Computed values

[PBEsol] Ga4PAs3 (P-4m2): formation energy = -0.33 eV/atom
[r²SCAN+rVV10] GaAl2BAs4 (#25): formation energy = -0.31 eV/atom
[WC] La2Au4Zn3Cd (#21) (remark: doubtful: it includes the strain energy of another functional's geometry): formation energy = -0.50 eV/atom
[HSE06] Mg2CdHgS3Se (#6): formation energy = -1.03 eV/atom